At the DFT (r2SCAN) level, tellurium(IV) oxide (TeO2) [P-1] shows a calculated dE_g/d ln V of 1.07 eV and a calculated direct band gap deformation potential ∂Eg,dir/∂ln V of -0.43 eV.

At the DFT (r2SCAN) level, AgTe2F9 [P-1] shows a calculated dE_g/d ln V of 0.57 eV and a calculated direct band gap deformation potential ∂Eg,dir/∂ln V of 0.18 eV.

At the DFT (r2SCAN) level, thorium oxide telluride (ThOTe) [P4/nmm] shows a calculated dE_g/d ln V of 2.33 eV and a calculated direct band gap deformation potential ∂Eg,dir/∂ln V of 2.33 eV.